DFT results

Formula; Space group; Case; Method; Result; experiment
orthorhombic Pb4SnSe2Te3; Imm2; neutral vacant selenium site (Va_Se) (site 1 of 2), 30-atom cell, from the pure elements; HSE; E_f 2.45 eV; -
tetragonal GaP; P42/mnm; -; r²SCAN; "Hill-averaged shear modulus GH 42.41 GPa; E_VRH 108.4 GPa; elastic stiffness coefficient c11 124.4 GPa; elastic stiffness coefficient c12 61.81 GPa; elastic stiffness coefficient c13 46.69 GPa; elastic stiffness coefficient c33 178.3 GPa"; GaP (F-43m): shear modulus 56.5 GPa, Young's modulus 140 GPa
Pb3SSeTe; P21/m; (010) surface, 8.7 Å film; r²SCAN; surface formation energy 0.25 J/m2; -
CoNi; Pmmn; neutral Co vacancy (next to 5 Co and 7 Ni), 24-atom cell; rMS-RPBEl; "DOS within ~0.4 eV of EF 0.905 states/eV per atom; spin polarization near the Fermi level -66.62 %; total spin magnetic moment of the cell 28.19 μB; largest atomic spin magnetic moment 1.944 μB"; -